DFT results

According to r2SCAN, (100) cleavage through a layer of substitutional Hf on Mo sites in Mo [No. 229] (Γ_Hf = 2.52 nm⁻² (1 per 4 primitive 2D cells), cell charge q = 0, cleaved between atomic planes spaced by 1.58 Å) (remark: r2SCAN probably overstates the clean faces' magnetism) has an unrelaxed E$_{sep}$ (opening δ = 2.2 Å) of 6.073 J/m2 and an energy per unit area to pull the two halves far apart without relaxation of 7.257 J/m2.